DFT results

## bare, unpassivated (10-10) GaN, surface Ga atom (bonded to 3 N, and to O of the adsorbate; level with the adsorbate-free surface's top heavy atom) beside intact adsorbed iPrOH, adsorbate coverage of 1.01 per nm²
PBEsol ΔSCF on r2SCAN+rVV10 geometries results
remark: its lab check passed, but had no case like this; at best metastable, as a reacted form is lower
Ga 2p3/2 chemical shift referenced to the substrate's own Ga 2p3/2 line: 0.30 eV

## bare, unpassivated (110) GaAs, surface Ga atom (bonded to 3 As, and to N of the adsorbate; 0.4 Å below the adsorbate-free surface's top heavy atom) beside intact adsorbed NH3, adsorbate coverage of 0.74 per nm²
PBEsol ΔSCF on r2SCAN+rVV10 geometries results
remark: its lab check passed, but had no case like this
Ga 2p3/2 chemical shift referenced to the substrate's own Ga 2p3/2 line: 0.08 eV